Calculated properties

compound  space group  system  theory  result  measured
MgZn3V4O14  P1  no spin  r2SCAN+U+rVV10  density 3.80 g/cm³  -
HfCeF7  P21  -  r2SCAN+rVV10  density 5.05 g/cm³; energy above competing phases 58 meV/atom; cohesive energy 6.12 eV/atom  -
CoZr2Ge2  C2/m  -  r²SCAN  density 7.60 g/cm³; energy above competing phases 3 meV/atom; cohesive energy 5.53 eV/atom; states at Fermi level 0.36 per eV per atom  -
α-GeS  -  -  rev-vdW-DF2  density 4.16 g/cm³; energy above competing phases -82 meV/atom  density = 4.24 g/cm³ (single crystal, 298 K)
PdV2C  P63/mmc  -  r²SCAN  density 7.80 g/cm³; energy above competing phases 23 meV/atom; cohesive energy 5.75 eV/atom; states at Fermi level 0.75 per eV per atom  -
rutile SnO2  P42/mnm  -  r²SCAN  density 6.89 g/cm³; energy above competing phases -510 meV/atom; cohesive energy 4.81 eV/atom  density = 6.95 g/cm³ (cassiterite, single crystal), cohesive energy = 1381.1 kJ/mol (atomisation enthalpy at 298 K)
epsilon-Mn4N  -  -  r²SCAN  density 6.19 g/cm³; energy above competing phases -13 meV/atom; cohesive energy 3.85 eV/atom; states at Fermi level 0.44 per eV per atom  density = 6.789 g/cm³ (X-ray density)
ordered BeTe0.5Se0.5  I-42d  -  r2SCAN+rVV10  density 4.75 g/cm³; energy above competing phases 27 meV/atom; cohesive energy 3.92 eV/atom  -
Cu2SrBaO4  P4/mmm  -  r²SCAN  density 6.13 g/cm³; energy above competing phases 36 meV/atom; cohesive energy 4.74 eV/atom  -
CuLa2KSe4  Cmcm  -  r2SCAN+rVV10  density 5.10 g/cm³; energy above competing phases 7 meV/atom; cohesive energy 4.86 eV/atom  -
Co  Fm-3m  no spin  r²SCAN  density 9.88 g/cm³; cohesive energy 4.20 eV/atom; states at Fermi level 1.854 per eV per atom  Co (fcc, Fm-3m): cohesive energy = 440 kJ/mol, or 4.56 eV per atom (heat of atomization at 298 K); Co (α, fcc, Fm-3m): density = 8.7 g/cm³ (high-temperature phase)
Al2SiS  I-42d  -  r²SCAN  density 2.20 g/cm³; energy above competing phases 78 meV/atom; cohesive energy 4.14 eV/atom  -
CaSiO3  P21/c  -  r²SCAN  density 3.15 g/cm³; energy above competing phases 30 meV/atom; cohesive energy 6.30 eV/atom  CaSiO3 (α, P-1): density = 2.912 g/cm³
Zn4BeS5  I-4m2  -  r2SCAN+rVV10  density 3.91 g/cm³; energy above competing phases 21 meV/atom; cohesive energy 3.61 eV/atom  -
Tc3P  I-42m  -  r²SCAN  density 9.95 g/cm³; energy above competing phases -25 meV/atom; cohesive energy 5.92 eV/atom; states at Fermi level 0.64 per eV per atom  -
Sc2SiTe  R-3m  -  r²SCAN  density 4.40 g/cm³; energy above competing phases 45 meV/atom; cohesive energy 4.82 eV/atom; states at Fermi level 0.15 per eV per atom  -
Co6Zn2Sr12O25  C2/m  -  r2SCAN+U  density 5.39 g/cm³; energy above competing phases 27 meV/atom  -
Co3Zn2O8  P63mc  -  r²SCAN  density 5.70 g/cm³; energy above competing phases 47 meV/atom; cohesive energy 4.36 eV/atom  -
ordered InSb0.5P0.5  I-42d  -  r2SCAN+rVV10  density 5.35 g/cm³; energy above competing phases 22 meV/atom; cohesive energy 3.16 eV/atom  -
Au2Gd5Te  I4/mcm  -  r²SCAN  density 9.98 g/cm³; energy above competing phases 25 meV/atom; cohesive energy 4.49 eV/atom; states at Fermi level 0.88 per eV per atom  -
AgGa2Te3I  P1  -  r²SCAN  density 5.40 g/cm³; energy above competing phases 46 meV/atom; cohesive energy 2.74 eV/atom  -
Ti2PbSrO6  Amm2  -  r²SCAN  density 6.52 g/cm³; energy above competing phases 6 meV/atom; cohesive energy 6.08 eV/atom  -
trigonal GeSb4Te7  -  -  r2SCAN+rVV10  density 6.35 g/cm³; energy above competing phases 2 meV/atom; cohesive energy 2.85 eV/atom  density = 6.503 g/cm³ (trigonal, calculated from lattice parameters)
B6P  R-3m  -  r²SCAN  density 2.61 g/cm³; energy above competing phases -187 meV/atom; cohesive energy 6.12 eV/atom  density = 2.599 g/cm³ (boron carbide type, 300 K, pycnometric)